Computed values

formula  space group  case  method  (0001) out-of-plane strain [%]
Mg2AsCl  R3m, no. 160  (0001) in-plane biaxial strain of +3%  PBEsol  -4.954
Ge2BiSb3Te8  R3m, no. 160  (0001) in-plane biaxial strain of +0.75%  rev-vdW-DF2  -0.838
VW2NbS8  P3m1, no. 156  (0001) in-plane biaxial strain of +2.25%  PBE+D3(BJ)  -0.633
In2AlAs2Sb  P3m1, no. 156  (0001) in-plane biaxial strain of -0.8%  PBEsol  0.485
high quartz (silica)  -  (0001) in-plane biaxial strain of -2.4%  r2SCAN  2.782
1T-tantalum diselenide  -  (0001) in-plane biaxial strain of -2.25%  PBE+D3(BJ)  1.274
Cs6OCl4  R-3c, no. 167  (0001) in-plane biaxial strain of -1%  PBE  0.566
ordered CdSe0.5Te0.5  R3m, no. 160  (0001) in-plane biaxial strain of +2%  PBE  -1.539
hexagonal Sb2Te  P-3m1  +0.5% biaxial strain in the (0001) plane  PBE+D3(BJ)  -0.539
δ-tungsten carbide  -  (0001) in-plane biaxial strain of +1%  PBE  -0.349
CoNi3  R-3m, no. 166  (0001) in-plane biaxial strain of +1.5%  PBEsol  -0.816
In4GaP3Sb2  R3m, no. 160  (0001) in-plane biaxial strain of -0.75%  PBEsol  0.455
CsVBr3  P63/mmc  +3% biaxial strain in the (0001) plane  PBEsol  -0.792
MoSeTe  P-6m2, no. 187  (0001) in-plane biaxial strain of -1%  rev-vdW-DF2  0.508
SrHfCO  R3m, no. 160  (0001) in-plane biaxial strain of -2.4%  PBE  1.096
ordered Si0.5Ge0.5  P3m1, no. 156  (0001) in-plane biaxial strain of -0.8%  PBE  0.267